Simulation summary

Compound; Space group; System; Theory; Remark; Result; expt.
RbAsSe3; Immm; -; r2SCAN meta-GGA; doubtful; harmonic average of the effective mass of holes over crystal directions 0.769 m_e; -
NiAs-type TiS; -; -; PBEsol+DMFT; -; "maximum long-time d-shell magnetic moment in the paramagnetic phase 0.195 μ_B; instantaneous d-shell moment (maximum over sites) 1.622 μ_B; quasiparticle mass enhancement factor m*/m_b 1.288"; -
Ba2SiGeO6; No. 225; -; DFT (PBEsol); doubtful: two programs disagree under PBEsol; frequency of the lowest Γ-point optical mode (negative values denote imaginary frequencies) -105.5 cm-1; -
Hg4SSe2Te; Pmm2; -; HISS; -; atomic volume 29 Å³/atom; -
Mg3BN3; No. 176; -; AM05; without LO-TO splitting; highest phonon wavenumber at q = 0 (without LO–TO splitting) 1014 cm-1; -
Co3NiCu8; No. 164; -; DFT (PBEsol); -; atomic volume 11 Å³/atom; -
YCu2P2; No. 164; -; DFT (PBEsol); -; K_0 117 GPa; -
LaNi2SbC; No. 63; -; r2SCAN meta-GGA; -; formation energy per atom -0.4 eV per atom; -
La2Mn2O3Te2; No. 139; biaxially strained by -2.4% in the (100) plane; PBEsol+DMFT; -; "maximum long-time d-shell magnetic moment in the paramagnetic phase 4.766 μ_B; instantaneous d-shell moment (maximum over sites) 4.791 μ_B"; -
AlBNP; No. 156; under uniaxial strain of -1% in the [1-100] direction; SCAN; -; atomic volume 11 Å³/atom; -
Na2SiSeO6; No. 146; biaxially strained by +2.25% in the (11-20) plane; BLYP; -; calculated minimum direct band gap 2.976 eV; -
MoPt2-type CrNi2; No. 71; -; SevenNet-l3i5 (machine-learned potential); -; atomic volume 11 Å³/atom; -
Pt4S2SeOTe4; No. 8; -; r2SCAN+rVV10+SOC; -; calculated band-gap energy 0.0 eV; -
Fe8Co2GaSn; I4/mmm; -; DFT-LDA; -; calculated band-gap energy 0.0 eV; -
CaSn2S3; No. 139; -; DFT-LDA; -; frequency of the lowest Γ-point optical mode (negative values denote imaginary frequencies) 53.37 cm-1; -
Cs2Cu2Cl2IBr; No. 38; -; MACE-MPA-0 (machine-learned potential); -; "polycrystalline shear wave velocity 1.298 km/s; elastic Debye temperature θ_D 133.8 K"; -
Rb2YSbTe4; No. 10; -; DFT (PBEsol); without LO-TO splitting; highest phonon wavenumber at q = 0 (without LO–TO splitting) 170 cm-1; -
SrPbP; No. 129; under 1.5 GPa pressure; r2SCAN+SOC; -; atomic volume 29 Å³/atom; -
Ti4GePN2; P-6m2; -; HSE06 hybrid DFT; -; atomic volume 12 Å³/atom; -
Hf2Ge; I4/mcm; +1.5% uniaxial strain along [100]; optB88-vdW; doubtful; density of states N(E) averaged over approximately E_F ± 0.2 eV 0.378 states/eV per atom; -
cubic AlN; No. 216; under uniaxial strain of -1% in the [110] direction; HSEsol; -; calculated band-gap energy 4.4 eV; unstrained AlN (zincblende, F-43m): band gap = 5.34 eV
Mg2Zn4Se5Te; No. 156; -; GW (G₀W₀@HSE06); -; calculated band-gap energy 2.2 eV; -
Ta2W3Mo2; No. 166; -; EAM (force field); without LO-TO splitting; highest phonon wavenumber at q = 0 (without LO–TO splitting) 231 cm-1; -
Cd2Sn2NAs3; No. 5; -; DFT (PBEsol); without LO-TO splitting; highest phonon wavenumber at q = 0 (without LO–TO splitting) 527 cm-1; -